{"compound": "rubidium thallium indium iodide RbTlIn₂I₄", "space_group": "P2/m", "method": "DFT-PBEsol", "mean bond length at the I site for 6-fold coordination [Å]": 3.479}